DFT results

trigonal NbPBr (space group P3m1, no. 156) by DFT-LDA (remark: doubtful: it includes the strain energy of another functional's geometry) → formation energy -0.63 eV per atom
rhombohedral SnTiZn2O6 (space group R3, no. 146) by DFT (PBEsol) → formation energy -2.02 eV per atom
tetragonal ZrSrO2Se (space group P4/mmm, no. 123) by r2SCAN+D3(BJ) → formation energy -2.83 eV per atom
rhombohedral Ga2In3P4As (space group R3m, no. 160) by PET-MAD-S 1.6 (machine-learned potential) → formation energy -0.40 eV per atom
trigonal Sn2CuAg (space group P-3m1, no. 164) by SevenNet-0 (machine-learned potential) → formation energy -0.02 eV per atom
orthorhombic Fe3GeO5 (space group Pmn2_1, no. 31) by PBE+U → formation energy -1.71 eV per atom
trigonal Hg2Cd2S3Te (space group P3m1, no. 156) by optB88-vdW → formation energy -0.47 eV per atom
tetragonal SnNbPb2O6 (space group P4/mmm, no. 123) by DFT-LDA (remark: doubtful: it includes the strain energy of another functional's geometry) → formation energy -2.00 eV per atom
monoclinic Ni2Na7RbO6 (space group C2/m, no. 12) by PBE+U → formation energy -1.37 eV per atom
hexagonal MoWTe4 (space group P-6m2, no. 187) by DFT (PBE) (remark: doubtful: it includes the strain energy of another functional's geometry) → formation energy -0.15 eV per atom
rock-salt GeS (space group Fm-3m) by DFT (PBE) → formation energy -0.25 eV per atom; vs lab value: GeS (orthorhombic, Pnma): formation enthalpy = -69 kJ/mol, or -0.358 eV/atom
tetragonal Cu4CaBaO4 (space group I-4m2, no. 119) by MS2 (remark: doubtful: it includes the strain energy of another functional's geometry) → formation energy -1.38 eV per atom